Calculated properties

With vdW-DF3-opt1, we obtain for AlCoRuZr in Imm2 a DOS near E$_{F}$ (about ±0.4 eV) of 0.289 states/eV per atom.
Calculations on ordered NbSe$_{0.75}$S$_{1.25}$ in Cm with r2SCAN-L yield a DOS near E$_{F}$ (about ±0.4 eV) of 0.547 states/eV per atom.
With HISS, we obtain for Ge$_{5}$Te$_{6}$ in C2/m a DOS near E$_{F}$ (about ±0.4 eV) of 0.366 states/eV per atom.
Calculations on an indium-for-magnesium substitution in Au$_{2}$YMg in Fm-3m (1 in 8) with MN15-L yield a DOS near E$_{F}$ (about ±0.4 eV) of 0.536 states/eV per atom.
Calculations on neutral selenium on the sulfur site (site 2 of 3) in MoTaS$_{3}$Se in R3m (24-atom cell) with r2SCAN meta-GGA (remark: doubtful: the cells may differ in a second way, such as a distortion that only some of them made, so their differences needn't come from the stated change) yield a DOS near E$_{F}$ (about ±0.4 eV) of 0.325 states/eV per atom.
Calculations on a copper-for-cobalt substitution in Al$_{2}$CoMn$_{2}$B$_{2}$ in Cmmm (1 in 5) with HISS yield a DOS near E$_{F}$ (about ±0.4 eV) of 0.184 states/eV per atom, a spin polarization near the Fermi level of -21.44 %, a net spin magnetisation per cell of 13.18 μB and a largest local magnetic moment (spin contribution) of 1.232 μB.
Calculations on a bismuth-for-lead substitution in Pb$_{2}$Pt in I4/mcm (1 in 16) with OFR2 yield a DOS near E$_{F}$ (about ±0.4 eV) of 0.483 states/eV per atom.
Calculations on ReMo$_{3}$S$_{6}$Te$_{2}$ in Pmm2 with rVV10 yield a DOS near E$_{F}$ (about ±0.4 eV) of 0.291 states/eV per atom.